Simulation summary

With r²SCAN+U+rVV10, we obtain for ZnMn3O7·3H2O (space group R-3) an elastic stiffness constant C11 of 245 GPa, an elastic stiffness constant C12 of 71.3 GPa, an elastic stiffness constant C13 of 46.8 GPa, an elastic stiffness constant C33 of 102 GPa, an elastic stiffness constant C44 of 24.7 GPa and an elastic stiffness constant C14 of 6.5 GPa.